DFT results

crystal  system  functional  remark  net spin moment (charge state -1) [μB]  length of the N atom's shortest bond, to C (charge state -1) [Å]  intrinsic atomic orbital (IAO) charge of the N atom (charge state -1) [e]  largest Hirshfeld spin of one atom, on N (charge state -1) [μB]
C dangling bond (backed by three C, a C on a Si site of the top layer) with N in place of the C near the interface of SiO2 on the polar faces of 4H-SiC (model 4)  in the 4H-SiC, 1.1 Å away from interface 1 with SiO2, Si face (0001)  HSE06  one site in one model  1  1.5  -0.31  0.55